First-principles data

PBEsol+DMFT predicts that a neutral Rh vacancy (site 2 of 3) in MnRh5 [P4/mmm] (48-atom cell) has a largest local d moment surviving at long times in the paramagnet of 3.467 μ_B and a maximum instantaneous local moment of a d shell of 3.669 μ_B.

PBEsol+DMFT predicts that RuRh3 [P63/mmc] has a largest local d moment surviving at long times in the paramagnet of 0.224 μ_B, a maximum instantaneous local moment of a d shell of 1.637 μ_B and a mass enhancement factor of 1.233.

PBEsol+DMFT gives FeIr4ZnGa2 [P4/mmm] a largest local d moment surviving at long times in the paramagnet of 2.920 μ_B and a maximum instantaneous local moment of a d shell of 3.063 μ_B.

PBEsol+DMFT predicts that Cr2ZrS4 [C2/m] has a largest local d moment surviving at long times in the paramagnet of 3.097 μ_B and a maximum instantaneous local moment of a d shell of 3.360 μ_B.

PBEsol+DMFT gives Ti2CrCN2 [I4mm] (remark: not the ground state) a largest local d moment surviving at long times in the paramagnet of 2.394 μ_B and a maximum instantaneous local moment of a d shell of 2.800 μ_B.

PBEsol+DMFT gives MnPd2Pt2Zn3 [Pmmm] a largest local d moment surviving at long times in the paramagnet of 3.995 μ_B and a maximum instantaneous local moment of a d shell of 4.079 μ_B.

PBEsol+DMFT gives a neutral Ti vacancy defect (next to 1 C, 2 N and 3 O) in Ti6CN2O3 [P-1] (calculated in a cell of 36 atoms) a largest local d moment surviving at long times in the paramagnet of 0.151 μ_B and a maximum instantaneous local moment of a d shell of 1.482 μ_B.

PBEsol+DMFT gives a neutral I vacancy (1-fold site) in K2MnI5 [I4mm] (32-atom cell) a largest local d moment surviving at long times in the paramagnet of 4.628 μ_B and a maximum instantaneous local moment of a d shell of 4.671 μ_B.

PBEsol+DMFT gives substitutional Ni on the Mn site (site 1 of 2) in YScMn2CSi2 [Cm] (1-in-8 replacement) a largest local d moment surviving at long times in the paramagnet of 1.008 μ_B and a maximum instantaneous local moment of a d shell of 2.175 μ_B.

PBEsol+DMFT gives a CrCoPt2(100) slab [I4/mmm] (t_film = 5.6 Å) (remark: not the ground state) a largest local d moment surviving at long times in the paramagnet of 4.395 μ_B and a maximum instantaneous local moment of a d shell of 4.474 μ_B.

PBEsol+DMFT gives a CoNi3(11-20) slab [P-6m2] (t_film = 3.7 Å) a largest local d moment surviving at long times in the paramagnet of 1.694 μ_B and a maximum instantaneous local moment of a d shell of 1.910 μ_B.

PBEsol+DMFT predicts that TaRuNi4 [F-43m] has a largest local d moment surviving at long times in the paramagnet of 0.292 μ_B and a maximum instantaneous local moment of a d shell of 1.537 μ_B.